DFT results

monoclinic P21/c HfO2 with 3.12% anion-site N doping and 1.56% of O sites vacant for charge compensation, σ = 0, Hf32O61N2 supercell by r2SCAN+rVV10 (remark: not checked against measurements) => tr(ε∞)/3 4.65
charge-compensated Er-doped tetragonal HfO2 (P42/nmc) with Er on 6.25% of cation sites and vacancies on 1.56% of O sites, -2% biaxial strain relative to the polar phase's (001) plane, lowest-energy orientation for this phase, one Hf30Er2O63 SQS cell by r2SCAN+rVV10 (remark: not checked against measurements) => tr(ε∞)/3 4.74
barium-doped Hf0.25Zr0.75O2, monoclinic P21/c polymorph, 6.25% cation-site substitution, 3.12% of O sites vacant as compensation, zero external stress, random alloy modelled by one Zr23Hf7Ba2O62 SQS by DFT-r2SCAN (remark: not checked against measurements) => tr(ε∞)/3 4.74
polar Pca2₁ Hf0.5Zr0.5O2 with cation-site fractions of 12.5% Al and 6.25% W, zero external stress, random alloy modelled by one Hf13Zr13Al4W2O64 SQS by r2SCAN+rVV10 (remark: not checked against measurements) => tr(ε∞)/3 4.82
charge-compensated Ga-doped tetragonal ZrO2 (P42/nmc) with Ga on 6.25% of cation sites and vacancies on 1.56% of O sites, -3% biaxial strain relative to the polar phase's (111) plane, lowest-energy orientation for this phase, one Zr30Ga2O63 SQS cell by r2SCAN+rVV10 (remark: not checked against measurements; the tetragonal cell is distorted, and is tetragonal only on average) => tr(ε∞)/3 4.96
polar o-HfO2 co-doped with cation-site Gd (6.25%) and anion-site F (3.12%), zero external stress, random alloy modelled by one Hf30Gd2O62F2 SQS by DFT-r2SCAN (remark: not checked against measurements) => tr(ε∞)/3 4.61
t-ZrO2 (space group P42/nmc) with 12.5% Si placed in adjacent cation planes in turn, the planes perpendicular to b of the polar phase, σ = 0, Zr28Si4O64 supercell by DFT-PBEsol (remark: not checked against measurements) => tr(ε∞)/3 5.38
polar orthorhombic (Pca21) HfO2 with N on 3.12% of the anion sites and F on 3.12% of the anion sites, σ = 0, Hf32O60N2F2 supercell by DFT-r2SCAN (remark: not checked against measurements) => tr(ε∞)/3 4.73
(Y, V)-codoped t-ZrO2 (P42/nmc) with dopants on 3.12% and 3.12% of cation sites, respectively, zero external stress, random alloy modelled by one Zr30YVO64 SQS by DFT (LDA) (remark: not checked against measurements) => tr(ε∞)/3 5.64
Sr-doped polar orthorhombic HfO2 (Pca2₁) with Sr on 6.25% of cation sites, compensating vacancies on 3.12% of O sites, and the dopants filling adjacent cation planes normal to b in turn, σ = 0, Hf30Sr2O62 supercell by DFT-r2SCAN (remark: not checked against measurements) => tr(ε∞)/3 4.59
monoclinic (P21/c) ZrO2 with N on 1.56% of the anion sites and F on 1.56% of the anion sites, stress-free, Zr32O62NF cell by r2SCAN+rVV10 (remark: not checked against measurements) => tr(ε∞)/3 4.90
charge-compensated Y-doped tetragonal Hf0.5Zr0.5O2 (P42/nmc) with Y on 6.25% of cation sites and vacancies on 1.56% of O sites, +2% biaxial strain relative to the polar phase's (111) plane, lowest-energy orientation for this phase, one Hf15Zr15Y2O63 SQS cell by DFT-r2SCAN (remark: not checked against measurements; the tetragonal cell is distorted, and is tetragonal only on average) => tr(ε∞)/3 4.79
manganese-doped Hf0.5Zr0.5O2, monoclinic P21/c polymorph, 9.38% cation-site substitution, 4.69% of O sites vacant as compensation, zero external stress, random alloy modelled by one Zr15Hf14Mn3O61 SQS by DFT-PBEsol (remark: not checked against measurements) => tr(ε∞)/3 5.15
ZrO2 in the tetragonal P42/nmc phase, film constrained in plane to the (001) net of the polar phase, biaxially strained by +2%, in its own energetically favored orientation by DFT-r2SCAN (remark: not checked against measurements; the tetragonal cell is distorted, and is tetragonal only on average) => tr(ε∞)/3 4.79
monoclinic (P21/c) HfO2 with La on 12.5% of the cation sites, Ge on 6.25% of the cation sites and compensating vacancies on 3.12% of the O sites, stress-free, one quasi-random Hf26La4Ge2O62 cell by DFT-r2SCAN (remark: not checked against measurements; the monoclinic phase is strongly distorted) => tr(ε∞)/3 4.49
lead-doped Hf0.5Zr0.5O2, monoclinic P21/c polymorph, 9.38% cation-site substitution, 4.69% of O sites vacant as compensation, zero external stress, random alloy modelled by one Zr15Hf14Pb3O61 SQS by DFT-r2SCAN (remark: not checked against measurements) => tr(ε∞)/3 4.84
charge-compensated Gd-doped tetragonal ZrO2 (P42/nmc) with Gd on 12.5% of cation sites and vacancies on 3.12% of O sites, -2% biaxial strain relative to the polar phase's (111) plane, lowest-energy orientation for this phase, one Zr28Gd4O62 SQS cell by DFT (LDA) (remark: not checked against measurements) => tr(ε∞)/3 5.43
tetragonal (P42/nmc) Hf0.5Zr0.5O2 with Al on 12.5% of the cation sites and compensating vacancies on 3.12% of the O sites, stress-free, one quasi-random Hf14Zr14Al4O62 cell by DFT-HSE06 (remark: not checked against measurements; the tetragonal cell is distorted, and is tetragonal only on average) => tr(ε∞)/3 4.38
polar orthorhombic (Pca21) HfO2 with Y on 12.5% of the cation sites, Ce on 6.25% of the cation sites and compensating vacancies on 3.12% of the O sites, stress-free, one quasi-random Hf26Y4Ce2O62 cell by DFT-r2SCAN (remark: not checked against measurements; the polar phase is strongly distorted) => tr(ε∞)/3 4.74
monoclinic (P21/c) ZrO2 with Sc on 12.5% of the cation sites and F on 6.25% of the anion sites, stress-free, one quasi-random Zr28Sc4O60F4 cell by DFT-PBEsol (remark: not checked against measurements) => tr(ε∞)/3 5.10
vanadium-doped monoclinic ZrO2, S.G. P21/c, cation-site fractions 12.5% V and 3.12% compensating vacancies, zero external stress, random alloy modelled by one Zr27V4O64 SQS by DFT-HSE06 (remark: not checked against measurements) => tr(ε∞)/3 4.63
Pca2₁ Hf0.5Zr0.5O2 with 12.5% Te on the cation sites, zero external stress, random alloy modelled by one Hf14Zr14Te4O64 SQS by DFT-r2SCAN (remark: not checked against measurements) => tr(ε∞)/3 5.13
Pca2₁ ZrO2 with 6.25% C on the cation sites, zero external stress, random alloy modelled by one Zr30C2O64 SQS by DFT-PBEsol (remark: not checked against measurements) => tr(ε∞)/3 5.33
HfO2:Pb (Pca2₁, 9.38% cation-site substitution, 4.69% of O sites vacant for charge balance), zero external stress, random alloy modelled by one Hf29Pb3O61 SQS by DFT (LDA) (remark: not checked against measurements) => tr(ε∞)/3 5.39
lanthanum- and silicon-doped Pca2_1 ZrO2 with the two dopants on 6.25% and 3.12% of the cation sites respectively and 1.56% of the O sites vacant for charge compensation, zero external stress, random alloy modelled by one Zr29La2SiO63 SQS by DFT-PBEsol (remark: not checked against measurements; the cell is held, and may deform if free) => tr(ε∞)/3 5.38
tetragonal (P42/nmc) Hf0.5Zr0.5O2 with Sc on 12.5% of the cation sites and compensating vacancies on 3.12% of the O sites, clamped to the polar phase's (001) plane at -2% biaxial strain, in its own lowest orientation, one quasi-random Hf14Zr14Sc4O62 cell by r2SCAN+rVV10 (remark: not checked against measurements) => tr(ε∞)/3 4.88
dual cation-doped m-Hf0.5Zr0.5O2 (P21/c) with Y on 6.25% and Ti on 3.12% of cation sites and charge-compensating vacancies on 1.56% of O sites, zero external stress, random alloy modelled by one Zr15Hf14Y2TiO63 SQS by r2SCAN+rVV10 (remark: not checked against measurements) => tr(ε∞)/3 4.70
HfO2:B (Pca2₁, 6.25% cation-site substitution, 1.56% of O sites vacant for charge balance), zero external stress, random alloy modelled by one Hf30B2O63 SQS by DFT-PBEsol (remark: not checked against measurements) => tr(ε∞)/3 4.96
polar orthorhombic (Pca21) ZrO2 with N on 3.12% of the anion sites and F on 3.12% of the anion sites, σ = 0, Zr32O60N2F2 supercell by r2SCAN+rVV10 (remark: not checked against measurements) => tr(ε∞)/3 5.09
V/N co-substituted tetragonal HfO2 of space group P42/nmc, with V on 6.25% of cation sites and N on 3.12% of anion sites, zero external stress, random alloy modelled by one Hf30V2O62N2 SQS by r2SCAN+rVV10 (remark: not checked against measurements; the tetragonal cell is distorted, and is tetragonal only on average) => tr(ε∞)/3 4.97
tetragonal (P42/nmc) Hf0.5Zr0.5O2 with La on 6.25% of the cation sites, Al on 6.25% of the cation sites and compensating vacancies on 3.12% of the O sites, stress-free, one quasi-random Hf14Zr14La2Al2O62 cell by DFT-r2SCAN (remark: not checked against measurements; the tetragonal cell is distorted, and is tetragonal only on average) => tr(ε∞)/3 4.73
Hf0.5Zr0.5O2:Eu (Pca2₁, 6.25% cation-site substitution, 1.56% of O sites vacant for charge balance), zero external stress, random alloy modelled by one Hf15Zr15Eu2O63 SQS by DFT-PBEsol (remark: not checked against measurements) => tr(ε∞)/3 5.26